First-principles data

Task: estimate the hybrid DFT (HSE06) result for an O vacancy near the interface of HfO2/SiO2 on Si(001) (model 2) (0.8 Å into the amorphous SiO2 from interface 1, the upper (001) face of Si against SiO2) (remark: one site in one model; shallow levels aren't counted).
Answer: q for all E_F within the Si band gap 0.00 e

Q: What does hybrid DFT (HSE06) give for interstitial oxygen near the interface between Si2N2O and Si(001) (3.8 Å into the Si from interface 2, bonded to 2 Si at charge 0) (remark: one site in one model; shallow levels aren't counted)?
A: The q for all E_F within the Si band gap is 0.00 e.